HSE06 hybrid DFT run on orthorhombic I4KLi2Rb (space group Amm2, #38) finished: calculated band gap = 4.82 eV